Simulation summary

CoPdNi2 (P2/m)
functional: DFT-PBEsol
ΔHf: 0.1 eV atom⁻¹

PtPdTe2S2 (Pm)
functional: DFT-PBEsol
remark: doubtful: it includes the strain energy of another functional's geometry
ΔHf: -0.3 eV atom⁻¹